rev-vdW-DF2 predicts that an ordered monolayer of the carboxylic acid C12H25NO2 (R-COOH → RCOO* + ½ H2, R = 11-aminoundecyl) on pristine (111) facet of Ni (3.85 molecules per square nanometre, with 1 in the computational cell) (remark: not checked against measurements; uncertain by about 0.2 μB) has a change in the ferromagnetic slab's spin moment on coating of 0.1 μB per molecule.

rev-vdW-DF2 predicts that an ordered monolayer of the carboxylic acid C12H22O2 (R-COOH → RCOO* + ½ H2, R = undec-10-enyl) on pristine (0001) facet of Co (4.76 molecules per square nanometre, with 1 in the computational cell) (remark: not checked against measurements; uncertain by about 0.2 μB) has a change in the ferromagnetic slab's spin moment on coating of -0.1 μB per molecule.